DFT results

| Crystal | Space group | System | Theory | Remark | Donor level (+/0) above E_v [eV] | Donor level (+/0) below E_c [eV] |
|---|---|---|---|---|---|---|
| quartz (SiO2) | P3221, trigonal | Al_Si–Ge_Si pair, net spin 2 μB at charge +1 and 1 μB at charge 0, in a metastable form at charge +1 | DD-r2SCAN | the pair isn't bound at some charges | 1.69 | 8.89 |